Computed values

α-cristobalite SiO₂(101) surface with 4.9 single silanol groups per nm², band of the torsion of OH bonded to Si (one mode per cell) at the reacting site after the step Hf-O-H* + ZnEt2 → Hf-O-ZnEt* + C2H6 (earlier: HfCl4 binds at O-H and loses Cl as HCl, then H2O replaces the grafted group's Cl with OH, releasing HCl (three times)), supercell cross-section 1.6 nm² / DFT-PBEsol (remark: not checked against measurements; another conformer than in r2SCAN+rVV10; the product may have lower forms; rough, from few k-points) / per-cell infrared absorption intensity summed over x and y in the surface plane: 8.2 km/mol